First-principles data

## α-quartz O2Si, complex of an Al-for-Si substitution and a C-for-Si substitution (AlSi–CSi), charge 0, spin 1/2, about C1 symmetry
DD-PBE0 on HSE06 geometries results
summed spin population Σρ(Al): 0.00 electrons
summed spin population Σρ(C): 0.00 electrons
summed spin population Σρ(O): 1.00 electrons
summed spin population Σρ(Si): 0.00 electrons

## α-Al2O3, N-for-O substitution (NO), charge +2, spin 1/2, about C1 symmetry
PBEsol on HSE06 geometries results
summed spin population Σρ(Al): 0.03 electrons
summed spin population Σρ(N): 0.63 electrons
summed spin population Σρ(O): 0.34 electrons

## AlN, Al-on-N antisite (AlN), charge +1, spin 3/2, about C3v symmetry
r²SCAN on HSE06 geometries results
summed spin population Σρ(Al): 2.14 electrons
summed spin population Σρ(N): 0.86 electrons

## monoclinic HfO2 (#14), Al-for-Hf substitution (AlHf), charge +1, spin 1, about C1 symmetry
r²SCAN on HSE06 geometries results
remark: a lower, rearranged state exists
summed spin population Σρ(Al): -0.01 electrons
summed spin population Σρ(Hf): -0.06 electrons
summed spin population Σρ(O): 2.07 electrons

## Si, complex of a substitutional Al atom and a substitutional S atom (AlSi–SSi), charge 0, spin 1/2, about Cs symmetry
PBEsol on HSE06 geometries results
summed spin population Σρ(Al): 0.02 electrons
summed spin population Σρ(S): 0.05 electrons
summed spin population Σρ(Si): 0.93 electrons

## rutile (O2Ti), Al-for-Ti substitution (AlTi), charge 0, spin 1/2, about C1 symmetry
r²SCAN on HSE06 geometries results
summed spin population Σρ(Al): -0.01 electrons
summed spin population Σρ(O): 1.07 electrons
summed spin population Σρ(Ti): -0.07 electrons